{"formula": "Ti2Mn2CoIrGe2", "sg": "No. 115", "xc": "r²SCAN", "electric field gradient (EFG) Vzz at iridium nuclei [×10²¹ V/m²]": 1.86, "electric field gradient asymmetry η at the iridium nucleus": 0.00, "magnitude of the Ir quadrupole coupling constant [MHz]": 36.8, "highest-frequency Ir NQR line [MHz]": 18.4}
{"formula": "Ti4Co3", "sg": "R-3", "xc": "r²SCAN + spin-orbit coupling", "MCA constant [MJ/m³]": 0.0076, "magneto-crystalline anisotropy energy E_MCA [meV per magnetic atom]": 0.0013}
{"formula": "YB3O6", "sg": "Ibam", "case": "V on Y's site, in the growth that favours it most", "xc": "r²SCAN with HSE06 band edges", "charge-state +2 formation energy (EF at the VB maximum) [eV]": 0.29, "charge-state +1 formation energy (EF at the VB maximum) [eV]": 0.67, "charge-state 0 formation energy (EF at the VB maximum) [eV]": 2.14, "charge-state -1 formation energy (EF at the VB maximum) [eV]": 5.75, "charge-state -2 formation energy (EF at the VB maximum) [eV]": 13.38}
{"formula": "La2CoC (lanthanum cobalt carbide)", "sg": "No. 59", "xc": "r²SCAN + spin-orbit coupling", "m_orb(Co) for M ∥ [3 0 −4] [μB]": 0.028, "orbital moment of Co with magnetisation in the [1 0 0.12] direction [μB]": 0.022}
{"formula": "Li3NbO4 (lithium niobium oxide)", "sg": "No. 13", "case": "vacancy on the Nb sublattice, in the growth limit that most favours this defect", "xc": "r²SCAN with HSE06 band edges", "charge-state 0 formation energy (EF at the VB maximum) [eV]": 5.04, "charge-state -1 formation energy (EF at the VB maximum) [eV]": 7.11, "charge-state -2 formation energy (EF at the VB maximum) [eV]": 9.52}
{"formula": "LaCrFeP2", "sg": "I-4m2", "xc": "r²SCAN + spin-orbit coupling", "orbital contribution to the Cr magnetic moment with spins oriented along the c axis [μB]": 0.000, "orbital contribution to the Fe magnetic moment with spins oriented along the c axis [μB]": 0.050, "orbital moment μL of Cr for spins parallel to the a axis [μB]": 0.006, "orbital moment μL of Fe for spins parallel to the a axis [μB]": 0.051}
{"formula": "BaSrTi2O6 (100) [perovskite (110)] deposited on cubic GaN (110)", "xc": "r²SCAN+rVV10", "interface dipole (ID) [eV]": -0.90}
{"formula": "ScV3O9 (scandium vanadium oxide)", "sg": "No. 15", "case": "valence-band holes", "xc": "r²SCAN + spin-orbit coupling", "remark": "The holes are so heavy that they may hop rather than move in bands, which the calculation assumes", "maximum power factor divided by relaxation time at 600 K [×10¹⁰ W/(m K² s)]": 10, "maximum power factor divided by relaxation time at 900 K [×10¹⁰ W/(m K² s)]": 11}
{"formula": "TaO2 (tantalum oxide)", "sg": "No. 88", "xc": "HSE06 + spin-orbit coupling", "thermoelectric power of the undoped crystal parallel to the a axis at 600 K [uV/K]": -896}
{"formula": "Ca2MgAuN (calcium magnesium gold nitride)", "sg": "No. 123", "xc": "r²SCAN", "electric field gradient (EFG) Vzz at gold nuclei [×10²¹ V/m²]": 8.75, "electric field gradient asymmetry η at the gold nucleus": 0.00, "magnitude of the Au quadrupole coupling constant [MHz]": 116, "highest-frequency Au NQR line [MHz]": 57.9}
{"formula": "BaN (barium nitride)", "sg": "No. 12", "xc": "r²SCAN+rVV10", "rms vibrational amplitude of barium along a single axis at T = 298 K [Å]": 0.106, "rms vibrational amplitude of nitrogen along a single axis at T = 298 K [Å]": 0.124}
{"formula": "AlInP2 (112) [zincblende (110)]/SiGe (110) interface, lattice match 2", "xc": "r²SCAN+rVV10 with HSE06 band edges", "remark": "not checked against measurements", "conduction band lineup (film measured from the substrate) [eV]": 0.23}
{"formula": "Hf-Nb-Mn-Fe compound HfNbMnFe", "sg": "No. 99", "xc": "r²SCAN + spin-orbit coupling", "orbital contribution to the Hf magnetic moment with spins oriented along the c axis [μB]": -0.017, "orbital contribution to the Fe magnetic moment with spins oriented along the c axis [μB]": 0.024, "m_orb(Hf) for M ∥ [110] [μB]": -0.013, "m_orb(Nb) for M ∥ [110] [μB]": -0.004, "m_orb(Fe) for M ∥ [110] [μB]": 0.020}
{"formula": "monoclinic Y2MoO6", "case": "electron carriers", "xc": "r²SCAN + spin-orbit coupling", "remark": "The electrons are so heavy that they may hop rather than move in bands, which the calculation assumes", "maximum power factor divided by relaxation time at 600 K [×10¹⁰ W/(m K² s)]": 5.6, "maximum power factor divided by relaxation time at 900 K [×10¹⁰ W/(m K² s)]": 5.6}
{"formula": "Sr2Zn2O2TeS", "sg": "P3m1", "xc": "HSE06 + spin-orbit coupling", "electrical conductivity per relaxation time σ/τ of the undoped material at 600 K [×10¹⁸ per Ω m s]": 1.3e-05}
{"formula": "Li2ScTiS4", "sg": "P2/m", "xc": "r²SCAN", "Sc-3d N(EF) per eV per Sc atom": 0.084, "Ti-3d N(EF) per eV per Ti atom": 0.86, "S-3p N(EF) per eV per S atom": 0.044}